According to ωB97X-D3(BJ), gaseous Nb(O)H(OiPr)2⁻ (doublet, anion of: hydridodiisopropoxooxoniobium) has an E_ZPE of 5.552 eV.

According to ωB97X-D3(BJ), gaseous La(NCO)3⁺ (doublet, cation of: tris(isocyanato)lanthanum) has an E_ZPE of 1.032 eV.

At the ωB97X-D3(BJ) level, gaseous MgCp(SiH3)⁺ (doublet, cation of: (cyclopentadienyl)(silyl)magnesium) shows an E_ZPE of 2.937 eV.

At the ωB97X-D3(BJ) level, gaseous Se(NH2)(OtBu) (name: amido(tert-butoxo)selenium) shows an E_ZPE of 4.182 eV.

According to ωB97X-D3(BJ), gaseous Y(OEt)3⁺ (doublet, cation of: triethoxoyttrium) has an E_ZPE of 5.659 eV.

At the ωB97X-D3(BJ) level, gaseous MgPh2⁻ (doublet, anion of: diphenylmagnesium) shows an E_ZPE of 4.889 eV.

According to ωB97X-D3(BJ), gaseous Fe(CO)3(PF3)⁺ (doublet, cation of: tricarbonyl(trifluorophosphine)iron) (remark: a ground state's spin is unsure) has an E_ZPE of 0.991 eV.

At the ωB97X-D3(BJ) level, gaseous TeMe(OSiMe3)⁻ (doublet, anion of: methyl(trimethylsiloxo)tellurium) shows an E_ZPE of 4.100 eV.